formula  system  theory  remark  trap energy E_T − E_V for the +1/-1 transition, with respect to the a-Y2O3 valence band [eV]  CTL (+1/-1) depth below the a-Y2O3 CBM [eV]  trap energy E_T − E_V for the +1/-1 transition, with respect to the a-SiO2 valence band [eV]  CTL (+1/-1) depth below the a-SiO2 CBM [eV]
interstitial H near the interface of amorphous Y2O3 on amorphous SiO2  2.0 Å into the amorphous SiO2 from interface 1, bonded to 1 O at charge +1, bonded to 1 Si at charge -1  HSE06  one site in one model; includes a wider rearrangement of the stack; not converged with the cell's size; this method missed its lab check  3.16  1.99  4.58  2.89